Calculated properties

1. Rb2AsOF5 (I4mm), biaxial ε∥ = -1%, (110) plane: r2SCAN meta-GGA (remark: without LO-TO splitting) highest optical phonon frequency at Γ 876 1/cm
2. Nb2Pt3 (I4/mmm): DFT (PBEsol) D(E) averaged from about 0.2 eV below to about 0.2 eV above EF 0.546 states/eV per atom, Voigt–Reuss–Hill shear modulus 115.5 GPa, modulus of elasticity (Hill average) 301.2 GPa, stiffness matrix element C11 454.7 GPa, stiffness matrix element C12 105.6 GPa, stiffness matrix element C13 193.6 GPa
3. Ti2CuC (P63/mmc): SevenNet-l3i5 (machine-learned potential) heat of formation -0.56 eV atom⁻¹
4. BaSrAs2 (P-6m2): PET-OMAD-S (machine-learned potential) Voigt–Reuss–Hill shear modulus 19.66 GPa, modulus of elasticity (Hill average) 49.82 GPa, stiffness matrix element C11 64.04 GPa, stiffness matrix element C12 31.31 GPa, stiffness matrix element C13 20.04 GPa, stiffness matrix element C33 54.11 GPa
5. ScSBr (C2/m): DFT-LDA volume per atom 26.0 Å^3/atom
6. AlInGa2N2As2 (Pm), +4.5% biaxial strain in the (001) plane: r²SCAN+SOC strain-induced change in total energy 43.95 meV atom⁻¹, average in-plane stress (tensile positive) 8.631 GPa
7. HgInF5 (Cmcm): r2SCAN meta-GGA highest phonon frequency at q = 0 for the cell used in the calculation 523.8 1/cm
8. PInO3 (Cmc2_1): HSE06 hybrid DFT calculated band gap 4.05 eV
9. InGa3PBi3 (P3m1): HSE06 hybrid DFT calculated band gap 0.00 eV
10. Fe3GeAl2 (P4/mmm): DFT (PBEsol) stiffness matrix element C13 140.2 GPa, stiffness matrix element C33 317.7 GPa, stiffness matrix element C44 138.0 GPa, highest spin moment of any atom 0.626 μB, ν_VRH 0.259, vL (polycrystal) 7.075 km s⁻¹
11. FeNi2Ge (Fm-3m): optB88-vdW magnetization M 0.80 μ_B/atom
12. AgZnGe (F-43m): AM05 softest optical mode frequency at q = 0 (negative if unstable) 123.5 1/cm